Computed values

formula  space group  theory  remark  calculated band gap [eV]
AlSc2Y2N5  No. 166  PBEsol  doubtful: the gap is so narrow that the bands may be crossed or inverted  0.08